{"compound": "gas-phase dissociative electron attachment e⁻ + Al(tBu) → Al + tBu⁻", "method": "CCSD(T)//ωB97X-D3(BJ)", "remark": "not checked against measurements", "thermochemical threshold energy at 0 K [eV]": 2.52}
{"compound": "2,2,6,6-tetramethyl-3,5-heptanedione (enol) adsorbed on hydroxylated monoclinic ZrO2(-111), with 4.5 bridging OH per nm²", "system": "coverage 0.56 per nm², reacted: split into C11H19O2 (on Zr) and H (on O), 1 O-H bond opened", "method": "rev-vdW-DF2//r²SCAN+rVV10", "remark": "not checked against measurements; other products may be lower", "reactive adsorption energy from the gas (negative if exothermic) [eV]": -1.59}